Q: What does r2SCAN give for Sr3Ir2Zn4 [C2/m]?
A: The bandwidth of hyperbolic dispersion is 0.00 eV and the mean ε2 over 800–2500 nm (interband only, no Drude term) is 31.

Q: What does r2SCAN give for Ga12TiY3 [P4/mmm]?
A: The bandwidth of hyperbolic dispersion is 0.00 eV and the mean ε2 over 800–2500 nm (interband only, no Drude term) is 43.

Q: What does r2SCAN give for Hf3Zr7 [Immm]?
A: The bandwidth of hyperbolic dispersion is 0.00 eV and the mean ε2 over 800–2500 nm (interband only, no Drude term) is 43.

Q: What does r2SCAN give for AlGa2Zr [P4/mmm]?
A: The bandwidth of hyperbolic dispersion is 0.00 eV and the mean ε2 over 800–2500 nm (interband only, no Drude term) is 28.

Q: What does r2SCAN give for GeLa2Ru3 [R-3m]?
A: The bandwidth of hyperbolic dispersion is 0.00 eV and the mean ε2 over 800–2500 nm (interband only, no Drude term) is 55.

Task: estimate the r2SCAN result for Fe4Mn3 [I4/mmm].
Answer: bandwidth of hyperbolic dispersion 0.00 eV and mean ε2 over 800–2500 nm (interband only, no Drude term) 49

Task: estimate the r2SCAN result for Al7Ni5Sc [Imm2].
Answer: bandwidth of hyperbolic dispersion 0.00 eV and mean ε2 over 800–2500 nm (interband only, no Drude term) 52

Task: estimate the r2SCAN result for Ba2Pd4SnZn3 [P-4m2].
Answer: bandwidth of hyperbolic dispersion 0.00 eV and mean ε2 over 800–2500 nm (interband only, no Drude term) 36

Q: What does r2SCAN give for Pt2TlSn [Pmmn]?
A: The bandwidth of hyperbolic dispersion is 0.00 eV and the mean ε2 over 800–2500 nm (interband only, no Drude term) is 22.

Q: What does r2SCAN give for Ni8ScZr3 [R3m]?
A: The bandwidth of hyperbolic dispersion is 0.00 eV and the mean ε2 over 800–2500 nm (interband only, no Drude term) is 56.

Task: estimate the r2SCAN result for CaNi4B [P6/mmm].
Answer: bandwidth of hyperbolic dispersion 0.00 eV and mean ε2 over 800–2500 nm (interband only, no Drude term) 41

Task: estimate the r2SCAN result for Ca3Cu2Zn3 [Cmcm].
Answer: bandwidth of hyperbolic dispersion 0.00 eV and mean ε2 over 800–2500 nm (interband only, no Drude term) 44

Q: What does r2SCAN give for AlPt2SnSr [P4/nmm]?
A: The bandwidth of hyperbolic dispersion is 0.00 eV and the mean ε2 over 800–2500 nm (interband only, no Drude term) is 35.

Q: What does r2SCAN give for CuGaHf [P6_3/mmc]?
A: The bandwidth of hyperbolic dispersion is 0.00 eV and the mean ε2 over 800–2500 nm (interband only, no Drude term) is 15.

Q: What does r2SCAN give for CoZn [P4/nmm]?
A: The bandwidth of hyperbolic dispersion is 0.00 eV and the mean ε2 over 800–2500 nm (interband only, no Drude term) is 26.

Q: What does r2SCAN give for Cu5Si2 [Cmcm]?
A: The bandwidth of hyperbolic dispersion is 0.00 eV and the mean ε2 over 800–2500 nm (interband only, no Drude term) is 30.